Computed values

DD-PBE0 on HSE06 geometries run on GaN (gallium nitride), Fe incorporated on the Ga sublattice, charge 0, spin 5/2, about C3v symmetry, nucleus: Ga with 4 N at 1.95 to 1.96 Å, 5.18 Å from the atom with the most spin (remark: the isotropic part lacks core polarization) finished: A_iso(⁶⁹Ga) = -0.73 MHz, dipolar hyperfine coupling T(⁶⁹Ga) (A∥ = A_iso + 2T) = 0.11 MHz